Q: What does DFT-r2SCAN give for an In atom (neighbours O at 2.07, 2.10, 2.12, 2.21 and 2.27 Å; nearest metal Zn at 2.98 Å; 4.36 Å from the defect) at interstitial H (charge 0; as H on metal; nearest metals Zn at 1.7 Å, Zn at 1.8 Å, Zn at 2.9 Å, Zn at 3.2 Å and Zn at 3.2 Å) in In-Zn-O in the amorphous phase (In:Zn at. ratio 1:5) (remark: a learned potential made the glass; this method's Ga and In couplings were 30 to 70% too small in two measured radicals; the isotropic part lacks core polarization; this form is never the stable one in HSE06)?
A: The isotropic ¹¹⁵In hyperfine coupling is -28.8 MHz, the principal ¹¹⁵In hyperfine value (smallest in size) is -27.1 MHz, the principal ¹¹⁵In hyperfine value (middle in size) is -29.2 MHz and the principal ¹¹⁵In hyperfine value (largest in size) is -30.3 MHz.

Task: estimate the DFT-PBEsol result for B replacing Si at the coincidence heterointerface of the tetragonal polymorph of WSi2, (110) face, and the Ta-terminated (0001) face of WC-prototype TaN (solute coverage 1 atom per 0.71 nm², 4:9 coincidence cell, 0.2° rotation, TaN strained 3.1% and 2.3%) (remark: the same calculation in r2SCAN missed its lab check; an idealized interface, with no sites tried inside the TaN; the conductor would break within itself first).
Answer: Rice-Wang change in the work of separation per solute atom (negative if embrittling) (solute on the WSi2 fracture surface) 1.03 eV

Q: What does LAK on r2SCAN geometries give for an In atom (bonded to 6 O; to 5 O without the defect; 2.70 Å from the defect) at an O vacancy holding two H (charge 0; as two H on metals; the missing O was bonded to 4 In; nearest metals In at 1.8 Å, In at 2.4 Å, In at 2.5 Å, In at 3.1 Å and In at 3.7 Å) in am-In2O3 (remark: such values missed their lab check, which had only other elements; a learned potential made the glass)?
A: The quadrupole coupling C_Q of ¹¹⁵In is -221 MHz.

Task: estimate the ωB97M-V//ωB97X-D3(BJ) result for the gas-phase dissociation WMe3⁻ → WMe2 + CH3⁻ (remark: not checked against measurements; spin-contaminated).
Answer: dissociation energy at 0 K 3.21 eV

Task: estimate the r2SCAN+rVV10 on rev-vdW-DF2 geometries result for an ordered monolayer of the thiol C11H22S (R-SH → RS* + H*, R = undec-10-enyl, H* on a surface anion) on bare (111) surface of Cu2O (surface density 4.84 molecules per nm², 3 in each cell) (remark: this kind of calculation missed its lab check; such changes were mostly too negative; a non-stoichiometric surface may be more stable; the molecules pull a cation off the surface, and may etch it).
Answer: change in work function on coating (the step in the vacuum level, with no band bending) -1.01 eV

Task: estimate the LAK on r2SCAN geometries result for a Ga atom (bonded to 4 O; 3.81 Å from the defect) (the lower in coupling of 2 such) at interstitial H (charge -1; as H on metal; nearest metals Zn at 1.6 Å, Zn at 1.7 Å, Zn at 2.9 Å, Ga at 3.2 Å and In at 3.5 Å) in amorphous In-Ga-Zn oxide (In:Ga:Zn = 1:1:4) (remark: such values missed their lab check; a learned potential made the glass; usually not the lowest form at this charge; includes a lasting rearrangement of the glass).
Answer: quadrupole coupling C_Q of ⁷¹Ga -19.0 MHz

Task: estimate the LAK ΔSCF on r2SCAN geometries result for an O atom (of a hydroxyl; neighbours Zn at 2.06 Å (which has 4 O), In at 2.23 Å (6 O), In at 2.28 Å (5 O); H at 0.982 Å; 0.98 Å from the defect) at interstitial H (charge +1; as a hydroxyl; nearest metals In at 2.4 Å, Zn at 2.5 Å, In at 2.6 Å, Zn at 2.9 Å and In at 3.2 Å) in In-Zn-O in the amorphous phase (In:Zn at. ratio 5:1) (remark: a learned potential made the glass; without the cell's charged background, about 0.2 eV higher per unit of positive charge).
Answer: core-level O 1s binding-energy shift (relative to its element's mean in the defect-free film) 1.94 eV

Task: estimate the r2SCAN-D4//ωB97X-D3(BJ) result for the electron-induced dipolar dissociation of gaseous BHF into F⁻ and BH⁺ (remark: not checked against measurements).
Answer: thermochemical threshold energy at 0 K 12.88 eV

Q: What does transition-state theory on PBEsol give for an isolated Ru adatom at the A-type step (square microfacet) of Ru(0001), with every third edge site occupied by Zn (remark: the same calculation in r2SCAN+rVV10 missed its lab check on barriers; the adatom is metastable, as it's lower once it enters or rearranges the surface; the added element's arrangement is assumed)?
A: The rate per path of descending the step by a hop (25 °C) is 2.2e-06 s⁻¹, the rate per path of descending the step by a hop (100 °C) is 0.0092 s⁻¹, the rate per path of descending the step by a hop (250 °C) is 130 s⁻¹ and the rate per path of descending the step by a hop (400 °C) is 25000 s⁻¹.

Task: estimate the harmonic transition-state theory on RPBE//rev-vdW-DF2 result for the reaction Rh(acac)(cod)* → Rh(cyclo[CH2CH2CHCHCH2CHCHCH])(acac)* + H* on Rh(111) precovered with 2.5 CH3 per nm² (1.57 nm² cell, acac: acetylacetonate, cod: 1,5-cyclooctadiene) (remark: the search may have missed a lower arrangement of the layer; any barrier to entering the layer is left out; may be too fast, as any rise to the separated fragments isn't counted).
Answer: log10 of the reaction probability per collision from the gas (300 °C, if the layer doesn't block it) -20.0

Q: What does PBEsol ΔSCF on r2SCAN+rVV10 geometries give for a Mg atom (bonded to 6 C, and to 2 O of the surface) of intact adsorbed MgCp2 on Mo(110) slab with a p(2×1) array of O adatoms in threefold-coordinated hollows (½ monolayer) (areal coverage of 0.89 per square nanometer) (remark: not checked against measurements; partly dissociated, with a bond stretched by over 18%)?
A: The core-level Mg 2p3/2 binding-energy shift (relative to Mg bonded to 10 C in gaseous MgCp2, after adding the adsorbate-free surface's work function) is -0.87 eV.

Q: What does optB88-vdW//rev-vdW-DF2 give for an adlayer of atomic F on Si-terminated IrSi(011) (axes b < a < c) (1.57 nm² cell) (remark: not checked against measurements)?
A: The mean formation energy per adsorbate (0.6 per nm², against F2(g)) is -4.37 eV, the mean formation energy per adsorbate (2.5 per nm², against F2(g)) is -4.37 eV and the mean formation energy per adsorbate (5.1 per nm², against F2(g)) is -4.31 eV.

Q: What does ωB97X-D3(BJ) give for the gas-phase ligand exchange Hf(CH3O)4 + BH3 → HfH(CH3O)3 + BH2OCH3?
A: The reaction entropy at 298 K and 1 bar is 18.1 J/(mol K) and the zero-point contribution to the reaction enthalpy is 7.6 kJ/mol.

Task: estimate the r2SCAN+rVV10 result for a 6-atom Al cluster on a free monolayer of MoS2, with one top S in 16 missing (lowest heaped or upright form).
Answer: shortest Al-Al distance within the cluster 2.54 Å, shortest distance to a surface S atom 2.35 Å, net Bader charge on the cluster 2.72 e, net Hirshfeld spin moment on the cluster 0.0 μB and adhesion energy against the free cluster frozen in this shape (positive if bound) 5.56 eV

Q: What does LAK + defect scattering theory give for the Hf_i defect in HfSi in No. 62 (one host Si atom pushed out of its lattice position) (remark: not checked against measurements; only the initial slope, as a whole at.% may add far less; less reliable, as a host atom has left its site; spin-orbit coupling would change it)?
A: The residual resistivity in the dilute limit (averaged over directions) is 123 μΩ cm per at.%.

Q: What does binary-encounter-Bethe (BEB) theory on Hartree-Fock orbitals with an ωB97M-V threshold give for gaseous GaMe(nBu) (name: butyl(methyl)gallium) (remark: not checked against measurements)?
A: The total electron-impact ionization cross section at 8 eV is 0.284 Å², the total electron-impact ionization cross section at 10 eV is 0.716 Å², the total electron-impact ionization cross section at 12 eV is 1.29 Å², the total electron-impact ionization cross section at 15 eV is 2.75 Å², the total electron-impact ionization cross section at 20 eV is 6.50 Å² and the total electron-impact ionization cross section at 30 eV is 11.8 Å².

Task: estimate the transition-state theory on r2SCAN+rVV10 result for the reaction [C4H9S]* + Mo(cht)(CO)3 → [C4H9S]Mo(cht)(CO)2* + CO (Mo(cht)(CO)3 = tricarbonyl(cycloheptatriene)molybdenum) at a full inhibitor layer of butanethiol (bound by BuSH → C4H9S* + ½ H2; 5.6 per nm²), less one molecule per cell, on bare TiN(100) slab (cell footprint 1.78 nm², gas pressure set to 10 Pa) (remark: not checked against measurements; a higher saddle may lie on the way; a spectator ligand has slipped on or left its metal; from a constrained structure, not a true saddle; the reference layer relaxed to a lower form; the true top may be higher; with estimated vibrations).
Answer: log10 of the net rate per site in s⁻¹, ignoring competing reactions (150 °C) -31.4, log10 of the net rate per site in s⁻¹, ignoring competing reactions (250 °C) -26.0 and log10 of the net rate per site in s⁻¹, ignoring competing reactions (350 °C) -22.3

Task: estimate the DFT-r2SCAN result for glide on (111) with slip vector 1/2[1-10] in Al in No. 225 (remark: not checked against measurements).
Answer: unstable stacking fault energy (relaxed only along the normal) 464 mJ/m², fraction of the slip at the energy's maximum (relaxed only along the normal) 0.5 and greatest restoring stress (relaxed only along the normal) 5.37 GPa

Task: estimate the HSE06 + Boltzmann transport with a constant mean free path result for La2B3Cl in No. 187 (r²SCAN geometry) (remark: not checked against measurements).
Answer: transverse orbital magnetoresistance Δρ/ρ (averaged over three axes, with field times mean free path at 100 T nm) 1.5 %, transverse orbital magnetoresistance Δρ/ρ (averaged over three axes, with field times mean free path at 1000 T nm) 56 %, longitudinal orbital magnetoresistance Δρ/ρ (averaged over three axes, with field times mean free path at 100 T nm) 0.61 % and longitudinal orbital magnetoresistance Δρ/ρ (averaged over three axes, with field times mean free path at 1000 T nm) 16 %

Task: estimate the r2SCAN+rVV10 result for the band of the bend of CH bonded to two C and Hf (the 5th highest in wavenumber of 5 such; 2 modes per cell) at the reacting site after the step O-H* + Hf(MeCp)2Me(OMe) → O-Hf(MeCp)2(OMe)* + CH4 on α-cristobalite SiO2(101) slab bearing 4.9 single silanols (≡Si-OH) per square nanometer of surface (simulation cell of 1.6 nm²) (remark: such values missed their lab check in r2SCAN+rVV10; the product may have lower forms).
Answer: harmonic wavenumber (intensity-weighted mean) 809 cm-1 and harmonic wavenumber with D in place of H 624 cm-1

Task: estimate the r2SCAN+rVV10 result for the band of the Mo-O stretch of O bonded to two Hf and Mo (one mode per cell) at the reacting site after the step MoO2Cl2 → MoO2Cl* + Cl* on bare (-111) surface of monoclinic HfO2 (simulation cell of 1.3 nm²) (remark: such values missed their lab check in r2SCAN+rVV10; the product may have lower forms).
Answer: harmonic wavenumber 716 cm-1

Task: estimate the DFT-PBEsol result for anatase TiO2 with 2 Bi for Ti and 1 O vacancy in 8 formula units (lowest arrangement found, stress-free) (remark: the same calculation in r2SCAN+rVV10 missed its lab check; the anatase cell is probably only metastable; these methods wrongly put other TiO2 phases below rutile).
Answer: energy relative to the rutile phase -115.0 meV per formula unit

Task: estimate the LAK on r2SCAN geometries result for an O atom (bonded to 1 In, 1 Ga and 1 Zn; 3.48 Å from the defect) at an O vacancy (charge 0; the missing O was bonded to 2 Ga and 2 Zn; nearest metals Ga at 1.5 Å, Ga at 1.6 Å, Zn at 2.5 Å, Zn at 3.3 Å and Zn at 3.6 Å) in low-density a-InGaZnO4 (ρ = 5.24 g/cm³) (remark: such values missed their lab check; a learned potential made the glass).
Answer: quadrupole coupling C_Q of ¹⁷O 4.51 MHz

Q: What does rev-vdW-DF2 give for CH2CCH2 adsorbed on Mo/Si-terminated tetragonal MoSi2(110)?
A: The shortest bond from adsorbate C to surface Si is 1.88 Å, the shortest bond from adsorbate C to surface Mo is 2.39 Å, the shortest bond from adsorbate H to surface Mo is 2.14 Å, the longest C-H bond length within the adsorbate is 1.15 Å and the longest C-C bond length within the adsorbate is 1.49 Å.

Q: What does rev-vdW-DF2 give for Ni(CH2CHCH)Cp adsorbed on Ni(111)?
A: The shortest bond from adsorbate Ni to surface Ni is 2.36 Å, the shortest bond from adsorbate C to surface Ni is 1.99 Å, the longest Ni-C bond length within the adsorbate is 2.15 Å and the longest C-C bond length within the adsorbate is 1.46 Å.

Q: What does PBEsol ΔSCF on r2SCAN+rVV10 geometries give for a surface Sn atom (bonded to 5 O, and to Cl of the adsorbate; 1.3 Å below the adsorbate-free surface's top heavy atom) beside the adsorbed product of the step HfCl4 → HfCl3* + Cl* on pristine rutile SnO2(110) (areal coverage of 0.78 per square nanometer) (remark: its lab check passed, but had no case like this; the product may have lower forms)?
A: The core-level Sn 3d5/2 binding-energy shift (relative to the substrate's own line) is 0.20 eV.

Q: What does PBEsol ΔSCF on r2SCAN+rVV10 geometries give for a surface Si atom (bonded to 3 Co and 2 Si, and to Cl of the adsorbate; level with the adsorbate-free surface's top heavy atom) beside reacted SiMeCl3 (split into CH3Cl2Si (on Co and Si) and Cl (on Co and Si)) on CoSi2(111) without adsorbates, its outer trilayer consisting of one Co plane between two Si planes (areal coverage of 0.91 per square nanometer) (remark: its lab check passed, but had no case like this; other products may be lower)?
A: The core-level Si 2p3/2 binding energy (from the Fermi level, calibrated to one measured line) is 99.74 eV and the core-level Si 2p3/2 binding-energy shift (relative to the substrate's own line) is 0.17 eV.

Q: What does DFT-HSE06 give for a dangling bond on an N atom bonded to two Si, near the Si4O5N2–Si(001) interface (3.7 Å into the amorphous Si4O5N2 from interface 2, total charge 0, reaction: N• + H2 → N-H + H) (remark: one path at one site in one model; not checked against measurements)?
A: The energy of the final state relative to the neutral dangling bond alone and H2 in the gas is -0.52 eV and the reaction energy from separated reactants to separated products is -0.62 eV.

Q: What does ωB97X-D3(BJ) give for gaseous Si(OH)2(OEt)⁺ (singlet, cation of: ethoxodihydroxosilicon)?
A: The Hirshfeld charge on the Si atom is 0.87 e, the Hirshfeld charge on each hydroxo ligand is 0.01 e and the Hirshfeld charge on the ethoxo ligand is 0.11 e.

Q: What does harmonic transition-state theory on rev-vdW-DF2 give for H transfer from adsorbed CH3CH2CH to the Si/Ti-terminated C54-TiSi2(131) surface (unit cell with a < b < c) to give CH3CH2C* and H* (remark: this method missed its lab check on barriers)?
A: The log10 of the forward rate constant in s⁻¹ (200 °C) is 5.5, the log10 of the forward rate constant in s⁻¹ (300 °C) is 6.8, the log10 of the forward rate constant in s⁻¹ (400 °C) is 7.8 and the log10 of the backward rate constant in s⁻¹ (300 °C, per site at unit coverages) is 8.7.

Task: estimate the r2SCAN + spin-orbit coupling result for Cu2HfIn in No. 225 (r²SCAN geometry).
Answer: ballistic conductance per area (across the (001) plane) 0.558 ×10¹⁵ S/m², ballistic conductance per area (across the (110) plane) 0.591 ×10¹⁵ S/m² and ballistic conductance per area (across the (111) plane) 0.631 ×10¹⁵ S/m²

Task: estimate the HSE06 ΔSCF on r2SCAN+rVV10 geometries result for a C atom (bonded to 3 H and C; one of 2 alike) of intact adsorbed AlMe2(OiPr) on (0001)-oriented β-Si3N4 with surface concentrations of 6.0 × 10¹⁴ NH2/cm² and 6.0 × 10¹⁴ NH/cm² (areal coverage of 0.67 per square nanometer) (remark: its lab check passed, but had no case like this).
Answer: core-level C 1s binding energy (from the vacuum level of the adsorbate-free surface, calibrated to one measured line) 288.46 eV